Task: estimate the HSE06 result for Li2CrOF5 (space group Cm) (remark: without LO-TO splitting).
Answer: highest zone-center phonon 1052 cm⁻¹

Task: estimate the GAM result for ScRuNiAl (space group F-43m) (remark: without LO-TO splitting).
Answer: highest zone-center phonon 314 cm⁻¹

Q: What does r²SCAN give for CsCl-type TiCo ([001], [110] shear strain component = +2.25%) (remark: without LO-TO splitting)?
A: The highest zone-center phonon is 250 cm⁻¹.

Task: estimate the r2SCAN+D3(BJ) result for Ca4H6BrCl (space group C2/m) (+1.5% biaxial strain parallel to (010)) (remark: without LO-TO splitting).
Answer: highest zone-center phonon 1164 cm⁻¹